{"formula": "rhombohedral double perovskite Ba2BiTaO6", "case": "point defect W_Ta, sublattice concentration 1/4", "xc": "r²SCAN-L", "net spin moment of the cell [μB]": 1, "largest spin moment on one atom [μB]": 0.694}
{"formula": "L12 Ni3Fe", "sg": "Pm-3m", "case": "point defect Hf_Ni, sublattice concentration 1/24", "xc": "DFT (r2SCAN)", "remark": "doubtful", "net spin moment of the cell [μB]": 39.05}
{"formula": "pyrite-type platinum dinitride", "case": "point defect Mn_Pt, 25% Mn doping", "xc": "DFT (PBEsol)", "net spin moment of the cell [μB]": 3, "largest spin moment on one atom [μB]": 2.805}
{"formula": "cubic NaTl2AlF6", "sg": "Fm-3m", "case": "point defect Va_Al^0, supercell of 40 atoms", "xc": "DFT (LDA)", "net spin moment of the cell [μB]": 1, "largest spin moment on one atom [μB]": 0.473}
{"formula": "monoclinic CdHgSSe", "sg": "Cm", "case": "point defect As_S (site 1 of 4), sublattice concentration 1/8", "xc": "r²SCAN+D3(BJ)-ATM", "remark": "doubtful", "net spin moment of the cell [μB]": 0.437, "largest spin moment on one atom [μB]": 0.126}
{"formula": "Mg2Cd2SeTe3", "sg": "Pmm2", "case": "neutral Cd vacancy (next to 2 Se and 2 Te), 32-atom cell", "xc": "TASK", "net spin moment of the cell [μB]": 0.008, "largest spin moment on one atom [μB]": 0.000}
{"formula": "cubic Cs2CdNiF6", "sg": "Fm-3m", "case": "point defect Ga_Cd, sublattice concentration 1/4", "xc": "DFT (r2SCAN)", "remark": "not the ground state", "net spin moment of the cell [μB]": 7, "largest spin moment on one atom [μB]": 1.751}
{"formula": "monoclinic Li5GaS4", "sg": "P2_1/m", "case": "point defect I_S (site 1 of 3), sublattice concentration 1/16", "xc": "vdW-DF", "net spin moment of the cell [μB]": 1, "largest spin moment on one atom [μB]": 0.308}
{"formula": "hexagonal Cd3S2Te", "sg": "P6_3mc", "case": "point defect Cd_Te^0, supercell of 48 atoms", "xc": "DFT (LDA)", "remark": "doubtful", "net spin moment of the cell [μB]": 0.000}
{"formula": "AlN (aluminium nitride)", "case": "point defect Pt_Al, sublattice concentration 1/36", "xc": "r²SCAN+rVV10", "net spin moment of the cell [μB]": 3, "largest spin moment on one atom [μB]": 1.149}
{"formula": "trigonal RbLiSiF6", "sg": "P312", "case": "point defect F_i^0, supercell of 27 atoms", "xc": "PBEsol+SOC", "net spin moment of the cell [μB]": 0.999, "largest spin moment on one atom [μB]": 0.625, "largest orbital moment on one atom, in size [μB]": 0.001}
{"formula": "trigonal CrCdO6I", "sg": "P312", "case": "point defect Va_O^0, supercell of 27 atoms", "xc": "DFT (r2SCAN)", "remark": "not the ground state", "net spin moment of the cell [μB]": 9, "largest spin moment on one atom [μB]": 2.467}